First-principles data

Task: estimate the r²SCAN+rVV10 result for Cs6Au2BrCl3 [C2/m].
Answer: nearest neighbours (Cs–Cl) 3.46 Å, nearest neighbours (Cs–Au) 3.57 Å and nearest neighbours (Cs–Br) 3.58 Å

Task: estimate the r2SCAN result for Cu₂EuLiF₈ [I422].
Answer: nearest neighbours (Cu–F) 1.89 Å, nearest neighbours (Li–F) 2.30 Å and nearest neighbours (Eu–F) 2.32 Å

Q: What does r2SCAN give for CrGaBiO₆ [P4₂nm]?
A: The nearest neighbours (Cr–O) is 1.90 Å, the nearest neighbours (Ga–O) is 1.97 Å and the nearest neighbours (Bi–O) is 2.08 Å.

Task: estimate the r²SCAN+rVV10 result for HgEuNaSb [F4̄3m].
Answer: nearest neighbours (Eu–Hg) 3.30 Å, nearest neighbours (Na–Hg) 3.30 Å and nearest neighbours (Na–Sb) 3.30 Å

Task: estimate the r2SCAN result for Ru₂LaSi₂N [I4/mmm].
Answer: nearest neighbours (Si–N) 1.74 Å, nearest neighbours (Ru–Si) 2.34 Å and nearest neighbours (La–N) 2.90 Å

Task: estimate the r²SCAN+rVV10 result for InHg₂Cl [Cmcm].
Answer: nearest neighbours (In–Cl) 2.80 Å and nearest neighbours (Hg–Hg) 3.04 Å

Task: estimate the r2SCAN result for ZnCu₃Sc₄ [Pmmm].
Answer: nearest neighbours (Sc–Cu) 2.78 Å and nearest neighbours (Sc–Zn) 2.82 Å

Q: What does r2SCAN give for MgSbF₆ [R3̄]?
A: The nearest neighbours (Mg–F) is 1.99 Å and the nearest neighbours (Sb–F) is 2.04 Å.

Q: What does r2SCAN give for Rh₃Cr [Pmmn]?
A: The nearest neighbours (Cr–Rh) is 2.65 Å and the nearest neighbours (Rh–Rh) is 2.65 Å.

Q: What does r2SCAN give for In₂Zn₂Ca₃ [Cmmm]?
A: The nearest neighbours (Zn–Zn) is 2.50 Å, the nearest neighbours (Zn–In) is 3.02 Å, the nearest neighbours (Ca–Zn) is 3.10 Å and the nearest neighbours (Ca–In) is 3.33 Å.

Task: estimate the r2SCAN result for Y₅CSe₄ [I4/mmm].
Answer: nearest neighbours (Y–C) 2.35 Å and nearest neighbours (Y–Se) 2.84 Å

Task: estimate the r2SCAN result for YMn2Ga5 [I4/mmm].
Answer: nearest neighbours (Mn–Ga) 2.60 Å and nearest neighbours (Y–Ga) 2.89 Å

Task: estimate the r²SCAN+rVV10 result for C₂₀H₁₆N₄O₁₆Pr₂ [P1̄].
Answer: nearest neighbours (Pr–O) 2.43 Å

Task: estimate the r2SCAN result for Cu3Ag [I4/mmm].
Answer: nearest neighbours (Cu–Ag) 2.63 Å and nearest neighbours (Cu–Cu) 2.63 Å

Task: estimate the r2SCAN result for Sc4AgP [F-43m].
Answer: nearest neighbours (Sc–P) 2.62 Å and nearest neighbours (Sc–Ag) 2.94 Å

Task: estimate the r2SCAN result for AuGe(PO4)2 [C2/m].
Answer: nearest neighbours (P–O) 1.52 Å, nearest neighbours (Ge–O) 1.84 Å and nearest neighbours (Au–O) 2.02 Å